Formula & Space group & Case & Method & Result \\
\hline
orthorhombic Re₂U & - & under biaxial strain of +3% in the (001) plane & rev-vdW-DF2 & electronic density of states near the Fermi level (within about 0.4 eV) 1.728 states/eV per atom \\
AlCuIrNb & P4₂/mmc & - & PET-OMat-S (machine-learned potential) & ΔHf -0.36 eV/atom \\
L-LiO₈Ta₃ & - & - & optB88-vdW & calculated direct band gap 3.779 eV \\
Pb2ScBiO6 & Fm-3m & - & r²SCAN & atomic volume 14.2 Å^3/atom \\